Calculated properties

Within r2SCAN, Sn2Ge13Si (P3m1) (+5.4% shear strain between [0001] and [11-20]) is found to have a strain energy of 8.944 meV per atom and a tangential stress of 2.188 GPa. GaMnGe (P4/nmm) ((001) in-plane biaxial strain of +2.4%) was studied in rSCAN (remark: doubtful), where its strain energy equals -0.325 meV per atom and its ⟨σ_∥⟩ (tension positive) equals 0.424 GPa. Mg2PN3 (Cmc21) (-1.2% biaxial strain in the (100) plane) was studied in MACE-MPA-0 (machine-learned potential), where its strain energy equals 2.671 meV per atom and its ⟨σ_∥⟩ (tension positive) equals -3.227 GPa. Within r2SCAN, Pb7S3SeTe3 (R3m) (-4.5% biaxial strain in the (10-10) plane) is found to have a strain energy of 30.34 meV per atom and a ⟨σ_∥⟩ (tension positive) of -3.620 GPa. Ga4NAs3 (Cm) ([010], [100] shear strain component = +0.75%) was studied in MACE-MPA-0 (machine-learned potential), where its strain energy equals 0.089 meV per atom and its tangential stress equals 0.185 GPa. Within PET-OMat-S (machine-learned potential), B2 CoGa (Pm-3m) (-1.5% biaxial strain in the (111) plane) is found to have a strain energy of 5.878 meV per atom and a ⟨σ_∥⟩ (tension positive) of -5.334 GPa. Within PBEsol, double perovskite YbNaCs2Cl6 ((001) in-plane biaxial strain of -1.2%) (remark: 4f levels left out) is found to have a strain energy of 1.656 meV per atom and a ⟨σ_∥⟩ (tension positive) of -0.655 GPa. COSe (R3m) ((10-10) in-plane biaxial strain of +1.5%) was studied in r2SCAN+D3(BJ), where its strain energy equals 0.610 meV per atom and its ⟨σ_∥⟩ (tension positive) equals 0.256 GPa. Within PBEsol, CoCu6Al7 (P2/m) (+1.5% biaxial strain in the (001) plane) (remark: doubtful) is found to have a strain energy of 1.803 meV per atom. Al4In2P3Sb3 (P3m1) (-3% (0001) biaxial strain, out-of-plane dimension fixed) was studied in r2SCAN, where its strain energy equals 23.89 meV per atom and its ⟨σ_∥⟩ (tension positive) equals -5.023 GPa. hexagonal NiMg2 ([11-20], [1-100] shear strain component = +1.5%) was studied in MACE-MPA-0 (machine-learned potential), where its strain energy equals 0.380 meV per atom and its tangential stress equals 0.469 GPa. Ru3PtAl4 (R-3m) (+1.5% biaxial strain in the (0001) plane) was studied in PBEsol, where its strain energy equals 7.659 meV per atom and its ⟨σ_∥⟩ (tension positive) equals 6.210 GPa. Within PBEsol, ZnSc4As4S (R3m) (-0.5% uniaxial strain along [11-20]) is found to have a strain energy of 0.069 meV per atom and a uniaxial stress σ (positive in tension) of -0.144 GPa. Within MACE-MPA-0+D3(BJ) (machine-learned potential), GaIn3PAs3 (P3m1) (+1.5% (0001) biaxial strain, out-of-plane dimension fixed) is found to have a strain energy of 5.200 meV per atom and a ⟨σ_∥⟩ (tension positive) of 2.017 GPa. Within PET-OMat-S (machine-learned potential), Ru2CuAl6 (C2/c) (-1% uniaxial strain along [010]) is found to have a strain energy of 0.381 meV per atom and a uniaxial stress σ (positive in tension) of -0.664 GPa. Ga2Pd5Sr (Immm) ((100) in-plane biaxial strain of +1.2%) was studied in SevenNet-0 (machine-learned potential), where its strain energy equals 2.015 meV per atom and its ⟨σ_∥⟩ (tension positive) equals 1.425 GPa. Within SevenNet-0 (machine-learned potential), chromium diboride (R-3m) ((10-10) in-plane biaxial strain of -1.2%) is found to have a strain energy of 2.663 meV per atom and a ⟨σ_∥⟩ (tension positive) of -4.634 GPa. CuBaPS4 (I-4) ((001) in-plane biaxial strain of +3%) was studied in PBEsol, where its strain energy equals 5.717 meV per atom and its ⟨σ_∥⟩ (tension positive) equals 1.310 GPa. Within PET-OMat-S (machine-learned potential), Ru2PuSi2 (Fmmm) ((001) in-plane biaxial strain of +1.2%) (remark: not the ground state) is found to have a strain energy of 3.848 meV per atom and a ⟨σ_∥⟩ (tension positive) of 3.002 GPa. Cu6Sn (R-3m) (+1.5% biaxial strain in the (10-10) plane) was studied in SevenNet-0 (machine-learned potential), where its strain energy equals -0.316 meV per atom and its ⟨σ_∥⟩ (tension positive) equals 0.151 GPa. Within r2SCAN, In2Al5As6Sb (R3m) (+1.5% uniaxial strain along [1-100], other dimensions held) is found to have a strain energy of 2.086 meV per atom and a uniaxial stress σ (positive in tension) of 1.768 GPa. Ti4InN2S (P-6m2) (+2.4% biaxial strain in the (11-20) plane, other dimensions held) was studied in HSE06, where its strain energy equals 17.71 meV per atom and its ⟨σ_∥⟩ (tension positive) equals 8.590 GPa. Within MACE-MPA-0 (machine-learned potential), InCo2MnN (P4/mmm) (uniaxial strain ∥ [001]: +1.6%) is found to have a strain energy of 2.313 meV per atom and a uniaxial stress σ (positive in tension) of 4.005 GPa. Within PET-MAD-S 1.6 (machine-learned potential), B19 PtTi ((100) in-plane biaxial strain of -2%) is found to have a strain energy of 14.45 meV per atom and a ⟨σ_∥⟩ (tension positive) of -7.932 GPa. Within r2SCAN+D3(BJ), Pt3SSe5 (P31m) (uniaxial ε_[11-20] = +1.5%, ε_⊥ = 0) is found to have a strain energy of 2.584 meV per atom and a uniaxial stress σ (positive in tension) of 2.715 GPa. AlTi2C MAX phase (uniaxial strain ∥ [0001]: +1%) was studied in SevenNet-l3i5 (machine-learned potential), where its strain energy equals 0.974 meV per atom and its uniaxial stress σ (positive in tension) equals 2.187 GPa. CrAgLiO4 (I-4) (uniaxial strain ∥ [001]: +1.2%) was studied in revTPSS, where its strain energy equals 0.137 meV per atom and its uniaxial stress σ (positive in tension) equals 0.264 GPa. Within r2SCAN+D3(BJ)-ATM, cubic copper nitride ((110) in-plane biaxial strain of -0.8%) is found to have a strain energy of 0.974 meV per atom and a ⟨σ_∥⟩ (tension positive) of -1.463 GPa. Within PET-OMat-S (machine-learned potential), In6Co (P4/mmm) (uniaxial strain ∥ [100]: +2%) is found to have a strain energy of 0.940 meV per atom and a uniaxial stress σ (positive in tension) of 0.623 GPa. Ga3Al3Rh4Ir2 (Pmmm) (uniaxial ε_[100] = +2.4%, ε_⊥ = 0) was studied in CHGNet 0.3.0 (machine-learned potential), where its strain energy equals 4.861 meV per atom and its uniaxial stress σ (positive in tension) equals 4.755 GPa. Within r2SCAN, PdCsO6Br (P312) ((11-20) in-plane biaxial strain of +2.25%) is found to have a strain energy of 4.624 meV per atom and a ⟨σ_∥⟩ (tension positive) of 2.182 GPa. AlFeNaH6 (P312) (+1.5% (0001) biaxial strain, out-of-plane dimension fixed) was studied in PET-MAD-S 1.6 (machine-learned potential), where its strain energy equals 2.381 meV per atom and its ⟨σ_∥⟩ (tension positive) equals 2.769 GPa.